{"formula": "GaN2PZr4", "sg": "P-6m2", "xc": "PBEsol", "density of states within about 0.4 eV of the Fermi level [states/eV per atom]": 0.295}
{"formula": "Al5CoNb", "sg": "P4/mmm", "case": "Ir on the Co site, site fraction 1/4", "xc": "LDA", "density of states within about 0.4 eV of the Fermi level [states/eV per atom]": 0.500}
{"formula": "AlIn2Te4", "sg": "I-42m", "case": "Bi on the In site, site fraction 1/8", "xc": "r²SCAN-L", "density of states within about 0.4 eV of the Fermi level [states/eV per atom]": 0.248}
{"formula": "Hf2Te8TiW", "sg": "C2/m", "xc": "r²SCAN+rVV10", "density of states within about 0.4 eV of the Fermi level [states/eV per atom]": 0.507}